[LAK on r2SCAN geometries] reduced-density amorphous InGaZnO4 (ρ = 5.53 g cm⁻³), Ga atom (bonded to 4 O; 3.91 Å from the defect) at interstitial H (charge +1; as a hydroxyl; nearest metals In at 2.6 Å, In at 2.6 Å, Ga at 2.8 Å, Zn at 3.1 Å and In at 3.1 Å) (remark: such values missed their lab check; a learned potential made the glass; includes a lasting rearrangement of the glass): nuclear quadrupole coupling constant C_Q of ⁷¹Ga = -14.3 MHz
[r2SCAN] amorphous mixed oxide of indium, gallium and zinc in the atomic proportions 1:2:1, Ga atom (bonded to 4 O; 3.67 Å from the defect) at an O vacancy (charge 0; the missing O was bonded to 2 Ga and 1 Zn; nearest metals Zn at 1.6 Å, Ga at 1.6 Å, Ga at 1.6 Å, Ga at 3.1 Å and Ga at 3.3 Å) (remark: such values missed their lab check; a learned potential made the glass; the sign means little, as η is near 1): nuclear quadrupole coupling constant C_Q of ⁷¹Ga = 21.5 MHz, asymmetry parameter η of the electric field gradient tensor = 0.90
[r2SCAN] am-Ga2O3, Ga atom (with a share of the trapped electrons; neighbours O at 1.99, 2.02, 2.13 and 2.26 Å; nearest metal Ga at 2.45 Å; 1.45 Å from the defect) at an O vacancy (charge 0; the missing O was bonded to 3 Ga; nearest metals Ga at 1.4 Å, Ga at 1.5 Å, Ga at 2.3 Å, Ga at 3.2 Å and Ga at 3.6 Å) (remark: such values missed their lab check; a learned potential made the glass): nuclear quadrupole coupling constant C_Q of ⁷¹Ga = -25.7 MHz, asymmetry parameter η of the electric field gradient tensor = 0.33
[r2SCAN] amorphous In-Ga-Zn oxide (In:Ga:Zn = 1:3:2), Ga atom (bonded to 5 O; 3.79 Å from the defect) at an O vacancy (charge 0; the missing O was bonded to 1 In, 1 Ga and 2 Zn; nearest metals Ga at 1.5 Å, Zn at 1.5 Å, Zn at 2.3 Å, In at 2.7 Å and Ga at 3.4 Å) (remark: such values missed their lab check; a learned potential made the glass): nuclear quadrupole coupling constant C_Q of ⁷¹Ga = -8.5 MHz, asymmetry parameter η of the electric field gradient tensor = 0.79
[LAK on r2SCAN geometries] amorphous indium-gallium oxide (1:5 In:Ga), Ga atom (bonded to 5 O; 3.50 Å from the defect) at interstitial H (charge -1; as H on metal; nearest metals Ga at 1.7 Å, Ga at 1.8 Å, Ga at 2.3 Å, Ga at 2.8 Å and In at 3.3 Å) (remark: such values missed their lab check; a learned potential made the glass; usually not the lowest form at this charge): nuclear quadrupole coupling constant C_Q of ⁷¹Ga = 8.2 MHz
[r2SCAN] amorphous mixed oxide of indium, gallium and zinc in the atomic proportions 3:1:1, Ga atom (with a share of the trapped electrons; neighbours O at 1.87, 1.90 and 1.91 Å; nearest metal In at 2.73 Å; 1.7 Å from the defect) at an O vacancy (charge 0; the missing O was bonded to 2 In, 1 Ga and 1 Zn; nearest metals In at 1.4 Å, Ga at 1.7 Å, Zn at 2.5 Å, In at 2.5 Å and In at 3.7 Å) (remark: such values missed their lab check; a learned potential made the glass): nuclear quadrupole coupling constant C_Q of ⁷¹Ga = 11.6 MHz, asymmetry parameter η of the electric field gradient tensor = 0.61
[r2SCAN] amorphous mixed oxide of indium, gallium and zinc in the atomic proportions 2:1:1, Ga atom (bonded to 4 O; 2.52 Å from the defect) at an O vacancy holding one H (charge +1; as H on metal; the missing O was bonded to 2 Ga and 1 Zn; nearest metals Ga at 1.8 Å, Zn at 1.9 Å, Ga at 2.6 Å, Ga at 2.7 Å and Ga at 3.7 Å) (remark: such values missed their lab check; a learned potential made the glass): nuclear quadrupole coupling constant C_Q of ⁷¹Ga = 33.3 MHz, asymmetry parameter η of the electric field gradient tensor = 0.18
[HSE06 on r2SCAN geometries] amorphous mixed oxide of indium, gallium and zinc in the atomic proportions 1:1:2, Ga atom (bonded to 4 O; 2.98 Å from the defect) at an O vacancy holding two H (charge 0; as two H on metals; the missing O was bonded to 1 In and 3 Zn; nearest metals Zn at 1.8 Å, In at 2.1 Å, Zn at 2.1 Å, Zn at 2.6 Å and Zn at 3.5 Å) (remark: such values missed their lab check; a learned potential made the glass): nuclear quadrupole coupling constant C_Q of ⁷¹Ga = 34.2 MHz